## gaseous MoO2(GeH2Cl)Cl
ωB97X-D3(BJ) results
dipole moment: 1.61 D

## clean RuAl(110) surface, ordered monolayer of the alkyne C12H5F17 (R-C≡CH → RCC* + ½ H2, R = 1H,1H,2H,2H-perfluorodecyl), 3.19 molecules/nm², 2 per cell
rev-vdW-DF2 results
remark: this kind of calculation missed its lab check; r2SCAN+rVV10's magnetism here may be an artefact; such tilts were far too large
mean tilt angle θ of the tails relative to the surface normal: 40 °

## an extra Nb atom in amorphous Ti47N33O20, relaxed from the largest voids, mean over sites
r2SCAN meta-GGA results
remark: a learned potential made the glass
electrons lost by Nb at its resting site (Bader analysis): 1.60 e
Bader volume of Nb at its equilibrium site: 13.2 Å3
magnetic moment of Nb at its equilibrium site: 0 μB
equilibrium distance between Nb and the closest atom: 2.02 Å

## NbAl$_{3}$ in I4/mmm, #139, D0₂₂ type, tensile loading along [001] superimposed on 4 GPa hydrostatic pressure held fixed, remaining stresses relaxed, stress and strain referred to the pressurized reference state
r2SCAN meta-GGA results
remark: past the first instability in r2SCAN
ΔH at tensile strain ε = 17.5%: 331.7 meV atom⁻¹
ΔH at tensile strain ε = 20%: 412.3 meV atom⁻¹
ΔH at tensile strain ε = 22.5%: 495.7 meV atom⁻¹
ΔH at tensile strain ε = 25%: 580.7 meV atom⁻¹
ΔH at tensile strain ε = 27.5%: 666.0 meV atom⁻¹
ΔH at tensile strain ε = 30%: 750.5 meV atom⁻¹